Ba₂PtTiO₆ (space group Fm3̄m, No. 225), at 300 kelvin; DFT-r2SCAN; cubic-to-harmonic force ratio in percent at classical thermal displacements 16; four-phonon share of heat-carrying phonon scattering in per cent 4; coherences' conductivity κC as a percentage of total lattice thermal conductivity 5
AgIn2SbTe2 (space group Cmc21); r2SCAN+rVV10; mean vibrational wavenumber of the Ag sublattice 83 cm-1; mean vibrational wavenumber of the In sublattice 106 cm-1; mean vibrational wavenumber of the Sb sublattice 118 cm-1; mean vibrational wavenumber of the Te sublattice 101 cm-1
Zr5GeSb3 (space group P63/mcm); DFT-r2SCAN; a-axis resistivity at 300 K 74 uOhm cm; resistivity ρc at T = 300 K 40 uOhm cm
CoB4O7 (space group Cmcm), at 600 K; r2SCAN+U; κL 10 W m⁻¹ K⁻¹; monoisotopic lattice thermal conductivity 10 W m⁻¹ K⁻¹; κL at 100 nm grain size 7.4 W m⁻¹ K⁻¹; lattice contribution to the thermal diffusivity 2.3 mm²/s; CV 4.36 MJ/(m³ K); specific-heat-weighted anharmonic phonon linewidth in percent of frequency 1.9
Ruddlesden-Popper Sr₃Fe₂O₆; PBEsol+U; high-frequency relative permittivity 5.44; ionic permittivity 14.2; index of refraction (n) 2.33; birefringence Δn 0.307; normal-incidence reflectance below the band gap 0.160; high-frequency polarizability α∞ 21.3 Å³ per formula unit
Ti₃Zn₃O (space group Fd3̄m, No. 227); DFT-r2SCAN; largest phonon frequency in the Brillouin zone 497 cm-1; mean phonon frequency 232 cm-1; Debye temperature θD from the average phonon frequency 445 K; largest phonon band gap 145 cm-1; zero-point energy 43.2 meV atom⁻¹; isochoric specific heat capacity (298 K) 0.436 kJ/(kg K)
CuMn(PO₄)₂ (space group P2₁/m, No. 11), at 300 kelvin; r2SCAN+U; intragranular κ_lat along the a axis (grain size 100 nm) 1.2 W m⁻¹ K⁻¹; κL along b in a single 100 nm grain 4.0 W m⁻¹ K⁻¹; grain-interior phonon thermal conductivity parallel to c at 100 nm grain size 2.7 W m⁻¹ K⁻¹
MgRhF₆ (space group P312, No. 149); DFT-r2SCAN; largest phonon frequency in the Brillouin zone 667 cm-1; maximum ωLO(Γ) 663 cm-1; mean phonon frequency 311 cm-1; Debye temperature θD from the average phonon frequency 596 K; largest phonon band gap 49 cm-1; zero-point energy 57.7 meV atom⁻¹